First-principles data

HSE06 run on rhombohedral ordered ScIn0.5Ga0.5O3 (space group R3) (remark: doubtful: it includes the strain energy of another functional's geometry) finished: energy of mixing from ScInO3 and ScGaO3 in the R32 structure = -1.068 meV/atom